First-principles data

[HSE06 on r2SCAN geometries] amorphous InGaZnO4 generated with a cooling rate of 270 K/ps, Zn atom (neighbours O at 1.96, 1.99, 2.01 and 2.03 Å; H at 1.79 Å; nearest metal Ga at 3.06 Å; 1.79 Å from the defect) at interstitial H (charge 0; as H on metal; nearest metals Zn at 1.8 Å, Ga at 2.3 Å, Zn at 2.4 Å, Ga at 2.5 Å and Ga at 3.3 Å) (remark: a learned potential made the glass; the structure isn't a minimum in HSE06; this form is never the stable one in HSE06): net s spin on the atom (in its PAW sphere) = -0.001 electrons, net p spin on the atom (in its PAW sphere) = 0.011 electrons, net d spin on the atom (in its PAW sphere) = 0.048 electrons